DFT results

Crystal	System	Theory	Remark	Mean phonon-defect scattering rate at 2 THz (force-constant perturbation only) [ns⁻¹]	Mean phonon-defect scattering rate at 3 THz (force-constant perturbation only) [ns⁻¹]	Mean phonon-defect scattering rate at 4 THz (force-constant perturbation only) [ns⁻¹]	Mean phonon-defect scattering rate at 6 THz (force-constant perturbation only) [ns⁻¹]	Mean phonon-defect scattering rate at 8 THz (force-constant perturbation only) [ns⁻¹]	Mean phonon-defect scattering rate at 12 THz (force-constant perturbation only) [ns⁻¹]
4H-silicon carbide	Ga_Si, polytype 4H, site Si_h, q = -1, N_def = 1E20 cm^-3, carrier scattering excluded	HSE06 (partly with r2SCAN force constants) + T-matrix and Boltzmann transport	the same calculation in r2SCAN missed its lab check on dopants that give free carriers; the defect's scattering is probably a little low; from a small supercell, whose images affect the defect strongly	0.0096	0.051	0.19	2.1	24	31